1. Sb2STe2 (space group R3m), neutral S-on-Sb antisite (3-fold site), 35-atom cell: r²SCAN+D3(BJ) calculated E_gap (HOMO-LUMO) 0.000 eV
2. PbAl2SnO6 (space group R3): PBEsol calculated E_gap (HOMO-LUMO) 1.155 eV
3. Mo4Se7Te (space group P3m1), neutral tellurium on the molybdenum site (site 4 of 4), 48-atom simulation cell: r²SCAN+rVV10 calculated E_gap (HOMO-LUMO) 0.000 eV
4. SnGe7 (space group Cm), phosphorus incorporated on the germanium sublattice (site 7 of 7), site fraction 1/28: PBEsol calculated E_gap (HOMO-LUMO) 0.000 eV
5. MnFe2Al (space group Immm), +0.75% in-plane biaxial strain, (100)-oriented (pseudocubic {110}): PBEsol calculated E_gap (HOMO-LUMO) 0.000 eV
6. laitakarite (Bi4Se3) (space group R-3m), S substituting for Se (3-fold site), 1 in 12: PBE+D3(BJ) calculated E_gap (HOMO-LUMO) 0.000 eV
7. tantalum(IV) selenide, phosphorus incorporated on the selenium sublattice in a sheet, site fraction 1/24: PBE calculated E_gap (HOMO-LUMO) 0.000 eV
8. Mo4S3Te5 (space group Cm), neutral interstitial tellurium, 24-atom simulation cell: r²SCAN+rVV10 calculated E_gap (HOMO-LUMO) 0.181 eV
9. Ge2Si (space group P3m1), neutral silicon vacancy (site 4 of 4), 36-atom simulation cell: GFN1-xTB (tight binding) calculated E_gap (HOMO-LUMO) 0.000 eV
10. NiO (space group R-3m), neutral Ni vacancy, 28-atom cell: PBEsol calculated E_gap (HOMO-LUMO) 0.000 eV
11. Ge2BiSb3Te8 (space group Pm), neutral copper interstitial, 28-atom simulation cell: MS2 calculated E_gap (HOMO-LUMO) 0.000 eV
12. wurtzite SiGe (space group P6_3mc), indium incorporated on the silicon sublattice, with 25% indium: GFN1-xTB (tight binding) calculated E_gap (HOMO-LUMO) 0.000 eV
13. Pb4SnS4Te (space group Cm), neutral oxygen interstitial, 30-atom simulation cell: PBEsol calculated E_gap (HOMO-LUMO) 0.069 eV
14. tin(IV) nitride (space group P31c), neutral tin vacancy (site 1 of 2), 28-atom simulation cell: LDA calculated E_gap (HOMO-LUMO) 0.000 eV
15. ZrTiS4 (space group P-3m1), Br substituting for S (next to 3 Zr), 1 in 16: LDA calculated E_gap (HOMO-LUMO) 0.000 eV
16. InAlN2 (space group Cm), neutral In vacancy (site 3 of 3), 36-atom cell: HSE06+D4 calculated E_gap (HOMO-LUMO) 0.285 eV, total spin magnetic moment of the cell 3 μB, highest spin magnetic moment among all atomic sites 0.666 μB